Simulation summary

r2SCAN+U gives nickel orthotitanate (Ni2TiO4) (Fd-3m) a K/G of 2.62, a longitudinal sound velocity vL of 7.52 km/s, a shear sound velocity of 3.78 km/s, an average sound velocity of 4.24 km/s, a Debye temp. of 578 K and an amorphous limit of the lattice thermal conductivity of 1.8 W/mK.
r2SCAN gives Ca3CrN3 (Cmcm) a K/G of 1.69, a longitudinal sound velocity vL of 7.13 km/s, a shear sound velocity of 4.10 km/s, an average sound velocity of 4.55 km/s, a Debye temp. of 545 K and an amorphous limit of the lattice thermal conductivity of 1.4 W/mK.
r2SCAN predicts that Pd2Pt5Zn (I4/mmm) (remark: metallic, and in good metals electrons carry most of the heat) has a K/G of 3.20, a longitudinal sound velocity vL of 4.33 km/s, a shear sound velocity of 2.04 km/s, an average sound velocity of 2.29 km/s, a Debye temp. of 277 K and an amorphous limit of the lattice thermal conductivity of 0.77 W/mK.
r2SCAN predicts that CaPtGaSn (Cmc21) (remark: metallic, and in good metals electrons carry most of the heat) has a K/G of 1.78, a longitudinal sound velocity vL of 3.92 km/s, a shear sound velocity of 2.22 km/s, an average sound velocity of 2.47 km/s, a Debye temp. of 267 K and an amorphous limit of the lattice thermal conductivity of 0.61 W/mK.